First-principles data

Q: What does WC give for V5O12 (space group P1)?
A: The calculated energy gap between occupied and unoccupied states is 0.457 eV.

Q: What does AM05 give for In4Al4As5Sb3 (space group Cm)?
A: The calculated energy gap between occupied and unoccupied states is 0.030 eV.

Task: estimate the PBEsol result for a neutral antimony antisite on the indium site (Sb_In) (site 3 of 8) in In8P6AsSb (space group Pm) (32-site supercell).
Answer: calculated energy gap between occupied and unoccupied states 0.000 eV

Q: What does rVV10 give for a niobium-for-silicon substitution (Nb_Si) in copper metasilicate (space group Pmma) (25% Nb-doped) (remark: not the ground state)?
A: The calculated energy gap between occupied and unoccupied states is 0.000 eV.

Task: estimate the PBEsol result for an arsenic-for-selenium substitution (As_Se) in a sheet of ZrSeTe (1 of 12 replaced).
Answer: calculated energy gap between occupied and unoccupied states 0.000 eV

Task: estimate the LC-ωPBE result for Ba8BO15 (space group Cm).
Answer: calculated energy gap between occupied and unoccupied states 5.578 eV and largest atomic spin magnetic moment 0.205 Bohr magnetons

Q: What does HSE06 give for a barium-for-tantalum substitution (Ba_Ta) in ferroelectric lithium tantalate (1 of 8 replaced)?
A: The calculated energy gap between occupied and unoccupied states is 2.434 eV, the M_tot per cell is 3 Bohr magnetons and the largest atomic spin magnetic moment is 0.605 Bohr magnetons.

Q: What does M06-2X give for a germanium-for-carbon substitution (Ge_C) in rhombohedral beta-CuCNS (1 of 13 replaced)?
A: The calculated energy gap between occupied and unoccupied states is 4.082 eV.